Computed values

According to PBEsol, Pb₂Hg₂SSe₃ (R3m, No. 160) has an E_f of -0.2 eV per atom.
According to HSE06, BaRu₃Ni₂ (P6/mmm, No. 191) has an E_f of 0.5 eV per atom.